Calculated properties

| formula | system | functional | remark | result |
|---|---|---|---|---|
| Pca2_1 HfO2 (111) slab in vacuum (6 cation layers) | polar axis [001], 1×2 slab with 2 OH⁻ added to the positively poled face and 2 H⁺ to the negatively poled face, 2 Hf replaced by Y and 1 O removed per 90 Å² cell, Y in the outermost cation layer of the positively poled face | PBEsol on r²SCAN+rVV10 geometries | not checked against measurements | E_sol (from bixbyite Y2O3, releasing m-HfO2) -1.067 eV per Y |
| m-ZrO2 (-111) slab in vacuum (P21/c, 6 cation layers) | 2 H2O on each face, 2 Y_Zr + 1 V_O per 44 Å² cell, dopants in the surface cation layer | one-shot HSE06 on r²SCAN+rVV10 orbitals and geometries | not checked against measurements | E_sol (from bixbyite Y2O3, releasing m-ZrO2) -0.171 eV per Y |